First-principles data

We ran DFT-PBEsol on CsMnCl3 (cesium manganese trichloride) (R-3m) (under uniaxial strain of -3% in the [1-100] direction) (remark: not the ground state) and found that its total magnetic moment per atom is 1.00 μB per atom. When PtTiSi (F-43m) is calculated with optB88-vdW, the total magnetic moment per atom is 0.07 μB per atom. When BaMn2As2 (I4/mmm) (+1% biaxial strain in the (001) plane, other dimensions held) is calculated with DFT-PBEsol, the total magnetic moment per atom is 0.00 μB per atom. When Mo6Co4Ni2C (Fd-3m) is calculated with DFT-PBE, the total magnetic moment per atom is 0.00 μB per atom.